Computed values

Within HSE06, Sn6Ge2TeSe7 (I4/mmm) (remark: doubtful: it includes the strain energy of another functional's geometry) is found to have an energy relative to the composition-weighted average of Sn3GeTe4 and Sn3GeSe4 in their P4/mmm forms of -0.567 meV/atom.
Within r2SCAN, Sn6Ge2Te3Se5 (I4/mmm) (remark: doubtful: the cell and its end members may not have kept one structure) is found to have an energy relative to the composition-weighted average of Sn3GeTe4 and Sn3GeSe4 in their P4/mmm forms of 12.65 meV/atom.